With r2SCAN, we obtain for neutral N at an interstitial site in trigonal HfB2 (P-3m1, trigonal) (54-site supercell) a largest atomic shift in the host crystal of 0.455 Å. Calculations on neutral O at an interstitial site in vulcanite (CuTe) (32-site supercell) with PBE+D3(BJ) yield a largest atomic shift in the host crystal of 0.290 Å.